Computed values

Formula & Symmetry & observed & Theory & Result \\
\hline
CrThS3 & Pnma & - & r²SCAN+rVV10 & net moment 0.0 μB/atom \\
orthorhombic I & Cmce & cohesive energy = 1.1073 eV per atom (heat of atomisation) & diffusion Monte Carlo on cohesion (with LDA's fixed nodes) & cohesive energy by diffusion Monte Carlo 1.28 eV per atom \\
NaLiBe2N2 & P-1 & - & r²SCAN+rVV10 & energy of formation -0.9 eV/atom \\
PtAuF6 & C2/c & - & r2SCAN meta-GGA & net moment 0.0 μB/atom \\
K3Cu2O4 & Cmcm & - & r2SCAN meta-GGA & largest atomic moment 0.58 μB; magnetisation 0.00 T; lead of parallel spins over the best other order -2 meV per magnetic atom \\
Pd2S3Cl & C2/m & - & rev-vdW-DF2 & density 4.83 g/cm³; energy above competing phases 30 meV/atom \\
Ti3Sn & Cmcm & - & r2SCAN meta-GGA & volume 18 Å³/atom \\
PtIn2I8 & C2/m & - & HSE06 hybrid DFT & calculated least direct gap 2.63 eV \\
rhombohedral LaOF & R-3m & LaOF (CaF2 type, Fm-3m): density = 6 g/cm³ (X-ray density from lattice constants, X-ray diffraction) & r2SCAN meta-GGA & density 6.04 g/cm³; energy above competing phases -58 meV/atom; cohesive energy 6.71 eV/atom \\
ZnBe3ReN5 & Cc & - & GW (G0W0 from r²SCAN) & calculated band gap 2.3 eV \\
CaGaSn & P6_3/mmc & - & r²SCAN+rVV10 & bulk modulus 49 GPa \\
TaNiPt2 & I4/mmm & - & r2SCAN meta-GGA & density 18.06 g/cm³; cohesive energy 6.68 eV/atom; states at Fermi level 0.39 per eV per atom \\
Ti3Te & Fm-3m & - & r2SCAN meta-GGA & density 6.40 g/cm³; energy above competing phases 247 meV/atom; states at Fermi level 0.25 per eV per atom \\
RbCrCl3 & P3121 & - & r²SCAN+U & largest atomic moment 3.49 μB; magnetisation 0.37 T; lead of parallel spins over the best other order 65 meV per magnetic atom \\
delafossite AgTaN2 & - & - & HSEsol & volume 13 Å³/atom \\
pyroxene-type BiGaO3 & - & - & r²SCAN+rVV10 & density 7.92 g/cm³; energy above competing phases 16 meV/atom; cohesive energy 4.57 eV/atom \\
LiAg2SO4 & I4/mmm & - & r²SCAN+D4 & volume 13 Å³/atom \\
NiTiF6 & R-3 & - & r2SCAN meta-GGA & net moment 0.0 μB/atom \\
Sc2Zr3Si4 & P2_1/c & - & r2SCAN meta-GGA & density 4.63 g/cm³; energy above competing phases 36 meV/atom; cohesive energy 5.74 eV/atom; states at Fermi level 0.60 per eV per atom \\
Os6GaB3 & P6_3/mmc & - & r2SCAN meta-GGA & net moment 0.0 μB/atom \\
Rb2GaTa3O10 & Cm & - & r2SCAN meta-GGA & bulk modulus 78 GPa \\
Ti5NbO12 & C2/m & - & r2SCAN meta-GGA & volume 11 Å³/atom \\
zinc-blende InSb & F-43m & - & mBJ & calculated excess of the least direct gap over the band gap in mBJ 0.00 eV \\
B8O9S3 & P1 & - & DFT (PBE) & net moment 0.0 μB/atom \\
SrCe4O9 & I-4 & - & DD-r²SCANH with spin-orbit coupling & excess of the least direct gap over the band gap by DD-r2SCANH 0.00 eV \\
KAgCl3 & P2_1/c & - & HSEsol & density 3.30 g/cm³; energy above competing phases -11 meV/atom \\
CaCdSn & P6_3mc & - & DFT (PBE) & volume 27 Å³/atom \\
LiVCrH6 & F-43m & - & r2SCAN meta-GGA & density 3.58 g/cm³; cohesive energy 2.69 eV/atom \\
Na2CrSe2 & C2/m & - & r2SCAN meta-GGA & calculated least direct gap 1.86 eV \\
lithium bismuthide & P6_3/mmc & Li3Bi (Fm-3m): density = 5.03 g/cm³ (X-ray density) & r2SCAN meta-GGA & density 4.94 g/cm³; cohesive energy 2.29 eV/atom \\
Y9Cu & P4/mmm & - & r2SCAN meta-GGA & volume 31 Å³/atom \\
CsSnSbSe3 & R3m & - & r²SCAN+rVV10 & calculated band gap 1.0 eV \\